Computed values

[PET-OMat-S (machine-learned potential)] tetragonal LaYAg2 (P4/mmm, #123): elastic constant C44 = 21.95 GPa, Poisson's ratio (Hill average) = 0.338, longitudinal speed of sound in a polycrystal = 3.442 km/s, transverse speed of sound in a polycrystal = 1.701 km/s, elastic Debye temperature = 191.6 K
[PBEsol] trigonal GaAlNP (P3m1, #156): elastic constant C44 = 48.27 GPa, Poisson's ratio (Hill average) = 0.298, Vickers hardness (empirical estimate) = 7.718 GPa, longitudinal speed of sound in a polycrystal = 6.830 km/s, transverse speed of sound in a polycrystal = 3.662 km/s, elastic Debye temperature = 489.0 K
[SevenNet-0 (machine-learned potential)] BaZn2GaSn (I4mm) (remark: doubtful: it relaxed to a cell whose proportions differ from the given one's by over 8%): elastic constant C44 = 8.38 GPa, Poisson's ratio (Hill average) = 0.389, longitudinal speed of sound in a polycrystal = 2.814 km/s, transverse speed of sound in a polycrystal = 1.202 km/s, elastic Debye temperature = 139.3 K
[PBEsol] tetragonal AgCuCdSnSe4 (I-4, #82): elastic constant C44 = 24.25 GPa, Poisson's ratio (Hill average) = 0.364, longitudinal speed of sound in a polycrystal = 3.720 km/s, transverse speed of sound in a polycrystal = 1.720 km/s, elastic Debye temperature = 195.9 K
[PBEsol] cubic VFe3Se4 (P-43m, #215): elastic constant C44 = 5.20 GPa, largest spin moment on one atom = 2.848 μB, Poisson's ratio (Hill average) = 0.359, longitudinal speed of sound in a polycrystal = 2.827 km/s, transverse speed of sound in a polycrystal = 1.325 km/s, elastic Debye temperature = 163.1 K
[PBEsol] rhombohedral In7NAs6 (R3, #146): elastic constant C44 = 24.15 GPa, Poisson's ratio (Hill average) = 0.308, Vickers hardness (empirical estimate) = 4.138 GPa, longitudinal speed of sound in a polycrystal = 4.123 km/s, transverse speed of sound in a polycrystal = 2.171 km/s, elastic Debye temperature = 244.4 K
[EAM (force field)] WNi2 (P6/mmm): elastic constant C44 = 41.37 GPa, Poisson's ratio (Hill average) = 0.334, longitudinal speed of sound in a polycrystal = 4.507 km/s, transverse speed of sound in a polycrystal = 2.251 km/s, elastic Debye temperature = 319.9 K
[PET-OMat-S (machine-learned potential)] tetragonal Ti5Fe (P4/mmm, #123): elastic constant C44 = 54.72 GPa, Poisson's ratio (Hill average) = 0.318, longitudinal speed of sound in a polycrystal = 5.936 km/s, transverse speed of sound in a polycrystal = 3.064 km/s, elastic Debye temperature = 407.4 K
[PET-MAD-S 1.6 (machine-learned potential)] rhombohedral Ba2AgP (R-3m, #166): elastic constant C44 = 15.97 GPa, Poisson's ratio (Hill average) = 0.262, longitudinal speed of sound in a polycrystal = 3.013 km/s, transverse speed of sound in a polycrystal = 1.711 km/s, elastic Debye temperature = 168.1 K
[PET-OMat-S+D3(BJ) (machine-learned potential)] InGaBP3 (P3m1): elastic constant C44 = 13.99 GPa, Poisson's ratio (Hill average) = 0.352, Vickers hardness (empirical estimate) = 4.376 GPa, longitudinal speed of sound in a polycrystal = 5.467 km/s, transverse speed of sound in a polycrystal = 2.611 km/s, elastic Debye temperature = 329.0 K
[PBEsol] tetragonal TiGeTe (P4/nmm, #129): elastic constant C44 = 80.54 GPa, Poisson's ratio (Hill average) = 0.216, longitudinal speed of sound in a polycrystal = 5.165 km/s, transverse speed of sound in a polycrystal = 3.110 km/s, elastic Debye temperature = 385.3 K
[SevenNet-l3i5 (machine-learned potential)] trigonal MgYNi2P2 (P-3m1, #164): elastic constant C44 = 35.61 GPa, Poisson's ratio (Hill average) = 0.323, longitudinal speed of sound in a polycrystal = 5.564 km/s, transverse speed of sound in a polycrystal = 2.846 km/s, elastic Debye temperature = 377.3 K
[SevenNet-0 (machine-learned potential)] tetragonal YV2Ge2 (I4/mmm, #139): elastic constant C44 = 31.99 GPa, Poisson's ratio (Hill average) = 0.433
[PBEsol] cubic Lu2NiZn (Fm-3m, #225): elastic constant C44 = 45.20 GPa, Drude plasma energy (mean over directions) = 4.496 eV, resistivity times mean free path, ρλ (mean over directions) = 13.64 10⁻¹⁶ Ω m², Poisson's ratio (Hill average) = 0.298, longitudinal speed of sound in a polycrystal = 3.715 km/s, transverse speed of sound in a polycrystal = 1.993 km/s
[MACE-MPA-0 (machine-learned potential)] tetragonal MgHf2Zn (P4mm, #99): elastic constant C44 = 61.93 GPa, Poisson's ratio (Hill average) = 0.266, longitudinal speed of sound in a polycrystal = 3.853 km/s, transverse speed of sound in a polycrystal = 2.175 km/s, elastic Debye temperature = 264.1 K
[MACE-MPA-0 (machine-learned potential)] tetragonal RbGaO2 (I-42d, #122): elastic constant C44 = 35.15 GPa, Poisson's ratio (Hill average) = 0.309, longitudinal speed of sound in a polycrystal = 4.595 km/s, transverse speed of sound in a polycrystal = 2.417 km/s, elastic Debye temperature = 313.0 K
[MACE-MPA-0 (machine-learned potential)] tetragonal VAl2F4 (I4/mmm, #139): elastic constant C44 = 19.06 GPa, Poisson's ratio (Hill average) = 0.293, longitudinal speed of sound in a polycrystal = 6.136 km/s, transverse speed of sound in a polycrystal = 3.321 km/s, elastic Debye temperature = 420.3 K
[PBEsol] trigonal In6P2AsSb3 (P3m1, #156): elastic constant C44 = 20.75 GPa, Poisson's ratio (Hill average) = 0.294, Vickers hardness (empirical estimate) = 3.632 GPa, longitudinal speed of sound in a polycrystal = 3.895 km/s, transverse speed of sound in a polycrystal = 2.104 km/s, elastic Debye temperature = 224.2 K
[PBEsol] cubic MgZrIrIn (F-43m, #216): elastic constant C44 = 97.13 GPa, Poisson's ratio (Hill average) = 0.335
[EAM (force field)] tetragonal Au6Ag (P4/mmm, #123): elastic constant C44 = 42.74 GPa, Poisson's ratio (Hill average) = 0.408, longitudinal speed of sound in a polycrystal = 3.333 km/s, transverse speed of sound in a polycrystal = 1.314 km/s, elastic Debye temperature = 169.0 K
[PBEsol] cubic TiNb3 (Fm-3m, #225): elastic constant C44 = 16.98 GPa, Drude plasma energy (mean over directions) = 7.845 eV, resistivity times mean free path, ρλ (mean over directions) = 3.970 10⁻¹⁶ Ω m², Poisson's ratio (Hill average) = 0.427, longitudinal speed of sound in a polycrystal = 4.994 km/s, transverse speed of sound in a polycrystal = 1.782 km/s
[rVV10] HfVSe2Te2 (P-6m2): elastic constant C44 = 6.27 GPa, largest spin moment on one atom = 1.230 μB
[PET-OMAD-S (machine-learned potential)] rhombohedral NbW2C2 (R-3m, #166): elastic constant C44 = 46.47 GPa, Poisson's ratio (Hill average) = 0.378, longitudinal speed of sound in a polycrystal = 5.401 km/s, transverse speed of sound in a polycrystal = 2.390 km/s, elastic Debye temperature = 352.7 K
[PET-OMat-S+D3(BJ) (machine-learned potential)] Mg2NBr (R-3m): elastic constant C44 = 33.31 GPa, Poisson's ratio (Hill average) = 0.223, longitudinal speed of sound in a polycrystal = 6.337 km/s, transverse speed of sound in a polycrystal = 3.783 km/s, elastic Debye temperature = 506.1 K
[EAM (force field)] hexagonal Ta2NiAl3 (P6_3/mmc, #194) (remark: doubtful: it relaxed to a cell whose proportions differ from the given one's by over 8%): elastic constant C44 = 29.17 GPa, Poisson's ratio (Hill average) = 0.374, longitudinal speed of sound in a polycrystal = 4.403 km/s, transverse speed of sound in a polycrystal = 1.974 km/s, elastic Debye temperature = 263.3 K
[PET-OMat-S (machine-learned potential)] trigonal PtPdTe4 (P-3m1, #164): elastic constant C44 = 23.15 GPa, Poisson's ratio (Hill average) = 0.291, longitudinal speed of sound in a polycrystal = 3.182 km/s, transverse speed of sound in a polycrystal = 1.728 km/s, elastic Debye temperature = 194.4 K
[MACE-MPA-0 (machine-learned potential)] Ag4Zn2Al (I4/mmm) (remark: doubtful: it relaxed to a cell whose proportions differ from the given one's by over 8%): elastic constant C44 = 43.58 GPa, Poisson's ratio (Hill average) = 0.377, longitudinal speed of sound in a polycrystal = 3.624 km/s, transverse speed of sound in a polycrystal = 1.612 km/s, elastic Debye temperature = 207.6 K
[MACE-MPA-0 (machine-learned potential)] tetragonal V2RhGa (P4/mmm, #123) (remark: doubtful: the cell is unstable against strain in DFT): elastic constant C44 = 99.56 GPa, Poisson's ratio (Hill average) = 0.395
[PET-MAD-S 1.6 (machine-learned potential)] rhombohedral Cd2Zn3Se2Te3 (R3m, #160): elastic constant C44 = 17.34 GPa, Poisson's ratio (Hill average) = 0.309, longitudinal speed of sound in a polycrystal = 3.613 km/s, transverse speed of sound in a polycrystal = 1.900 km/s, elastic Debye temperature = 206.7 K
[PET-MAD-S 1.6 (machine-learned potential)] trigonal BaMgCu2P2 (P-3m1, #164): elastic constant C44 = 39.98 GPa, Poisson's ratio (Hill average) = 0.287, longitudinal speed of sound in a polycrystal = 4.893 km/s, transverse speed of sound in a polycrystal = 2.676 km/s, elastic Debye temperature = 335.5 K
[optB88-vdW] Ba2SrSO6 (Fm-3m): elastic constant C44 = 58.64 GPa, Poisson's ratio (Hill average) = 0.264, longitudinal speed of sound in a polycrystal = 6.004 km/s, transverse speed of sound in a polycrystal = 3.399 km/s, elastic Debye temperature = 466.4 K
[MACE-MPA-0 (machine-learned potential)] tetragonal HfPtPd2 (P4/mmm, #123): elastic constant C44 = 110.6 GPa, Poisson's ratio (Hill average) = 0.298, longitudinal speed of sound in a polycrystal = 4.866 km/s, transverse speed of sound in a polycrystal = 2.611 km/s, elastic Debye temperature = 343.1 K